Crystal & Space group & Case & Method & Remark & Result \\
\hline
wurtzite GaN & P63mc & interstitial Pt, charge 0, atom: N with 3 Ga at 1.87 to 1.96 Å and 1 Pt at 2.05 Å, 2.0 Å from the defect & HSE06 ΔSCF on r2SCAN geometries & such values missed their lab check & core-level N 1s binding-energy shift (relative to the perfect crystal) -0.63 eV \\
acid dissociation [Ce(SO$_4$)(H$_2$O)$_7$]⁺ ⇌ [Ce(SO$_4$)(OH)(H$_2$O)$_6$] + H⁺ in water & - & ligand, in any protonation state: sulfate & ωB97M-V/C-PCM//B3LYP-D4 with no outer waters and a literature proton hydration energy & the same calculation in ωB97M-V/SMD missed its lab check & pKa at 25 °C 3.9 \\
amorphous SiO2 with 4.1 OH per nm² & - & band of the bend of OH bonded to Si (mixed with the Si-O stretch of OH bonded to Si; motion of the slab's own bonds; the higher in wavenumber of 2 such; one mode per cell) at the reacting site before the step O-H* + Si2Cl6 → O-Si(SiCl3)Cl2* + HCl (SiCl3 = trichlorosilyl), 1.5 nm² cell & r2SCAN+rVV10 & such values missed their lab check in r2SCAN+rVV10; one small patch, and a learned potential made the glass; less sure, as it couples to atoms that were held & harmonic wavenumber 868 cm-1 \\
N$_2$O adsorbed on silicon (100)-(2×1) terminated with one Cl per dimer atom & - & molecular adsorbate, areal density 0.85 nm⁻² & r2SCAN+rVV10 & not checked against measurements; at best metastable, as a reacted form is lower in r2SCAN+rVV10 & adsorption energy (negative if bound) -0.15 eV \\
alpha-aluminum oxide & - & nitrogen incorporated on the oxygen sublattice, q = 0, point group C2 & HSE06 at r2SCAN's lattice & - & mean distance from N to 2 Al neighbours (for the defect's N) 1.890 Å \\
AlCl3 adsorbed on Pt(111), with a quarter layer of O in fcc hollows (2×2) & - & coverage 0.94 per nm², intact & rev-vdW-DF2 & - & shortest bond from adsorbate Al to surface O 1.82 Å \\
anatase cell of 8 TiO$_2$ units with indium replacing 1 of the titanium atoms and 1 H in the interstices & - & lowest-energy ordering found, mechanically free, monoclinic Cm, ideal anatase axes chosen so that a ≤ b & GGA-PBEsol & not checked against measurements; includes local shifts around the defects & mean polar displacement of Ti along a 0.020 Å; mean polar displacement of Ti along b 0.000 Å; mean polar displacement of Ti along c 0.013 Å; ionic polarization from formal charges 0.9 μC/cm² \\
dissociation of rearranged CuO$_2$⁺ into CuO⁺ and O in the gas phase & - & - & ωB97M-V//ωB97X-D3(BJ) & not checked against measurements; the double hybrid and the other functionals disagree & dissociation energy at 0 K 1.57 eV \\
H$_3$PO$_4$-assisted Si-N hydrolysis step in aqueous etching of SiCN (modeled by the Si(NH$_2$)$_3$-NHSi(CH$_3$)$_3$ cluster) & - & explicit solvation by 3 further H2O, 1 mol dm⁻³ etchant, by an associative mechanism & PBE0-D3(BJ)/SMD//B3LYP-D4 & this method missed its lab check & Gibbs energy of the reactant complex relative to the separated reactants (25 °C) -29.8 kJ/mol; Gibbs energy of the first transition state relative to the separated reactants (Si-O forms, 25 °C) -4.4 kJ/mol; Gibbs energy of the first intermediate relative to the separated reactants (adduct, 25 °C) -20.0 kJ/mol; Gibbs energy of the second transition state relative to the separated reactants (2 H transfers, 25 °C) -13.0 kJ/mol; Gibbs energy of the second intermediate relative to the separated reactants (adduct, 25 °C) -74.4 kJ/mol; Gibbs energy of the third intermediate relative to the separated reactants (adduct, 25 °C) -65.4 kJ/mol \\
pair of neutral Si and La atoms in vacuum & - & lowest state found, referenced to the free atoms & scalar-relativistic r2SCAN & not checked against measurements; r2SCAN's free La atom has a configuration that isn't the lowest in CCSD(T) & interaction energy (1 Å apart) 145.7 eV; interaction energy (1.1 Å apart) 101.9 eV; interaction energy (1.2 Å apart) 69.21 eV; interaction energy (1.3 Å apart) 46.13 eV; interaction energy (1.4 Å apart) 30.06 eV; interaction energy (1.5 Å apart) 19.01 eV \\
bare InP (110) substrate & - & F atom (bonded to In of the surface) of reacted F2 (split into F (on P) and F (on In)), adsorption density 0.68 nm⁻² & PBEsol ΔSCF on r2SCAN+rVV10 geometries & its lab check passed, but had no case like this; other products may be lower & core-level F 1s binding energy (from the vacuum level of the adsorbate-free surface, calibrated to one measured line) 687.45 eV \\
a-In–Ga–Zn–O with cation ratio In:Ga:Zn = 4:2:3 & - & O atom (bonded to 2 In and 2 Ga at 1.88 to 2.44 Å), melt-quench model no. 5, without defects & LAK on r2SCAN geometries & such values missed their lab check; a learned potential made the glass & quadrupole coupling C_Q of ¹⁷O 4.55 MHz \\
iridium & No. 225 & one helium atom captured by a single vacancy, He coordinated by 12 Ir, vacancy formation energy included, referenced to He gas & PBEsol on rescaled r2SCAN geometries & not checked against measurements & solution energy (without zero-point energy) 3.34 eV; solution energy (with zero-point energy from r2SCAN) 3.43 eV \\
β2(2×4) reconstruction of otherwise bare GaAs(001) & - & reaction CH3* + H* → CH4(g) (recombinative desorption) at a threefold atom at the trench's edge and the dimer atom that it bears (Ga-CH3 and As-H), lateral cell area of 2.55 nm² & ωB97M-V//r2SCAN+rVV10 & r2SCAN+rVV10 missed its lab check on barriers; a higher saddle may lie on the way; the surface rearranged as it relaxed & activation barrier 2.08 eV; reverse barrier (from the adsorbed products) 2.18 eV \\
4H-silicon carbide & - & iodine incorporated on the carbon sublattice, 4H, hexagonal carbon site, +3 charge state, defect density 1e20 cm⁻³, electron-phonon scattering neglected, relaxation time approximation at 300 K & PBEsol (partly with r2SCAN force constants) + T-matrix and Boltzmann transport & the same calculation in r2SCAN missed its lab check on dopants that give free carriers; the defect's scattering is probably a little low; from a small supercell, whose images affect the defect strongly & phonon frequency (below which 50% of the heat is carried) 2.6 THz; phonon mean free path (below which 50% of the heat is carried) 680 nm \\
a-In–Ga–Zn–O with cation ratio In:Ga:Zn = 1:1:4 & - & Zn atom (bonded to 4 O at 1.95 to 2.02 Å), melt-quench model no. 3, without defects & r2SCAN with semicore states & such values missed their lab check; a learned potential made the glass & quadrupole coupling C_Q of ⁶⁷Zn 16.8 MHz \\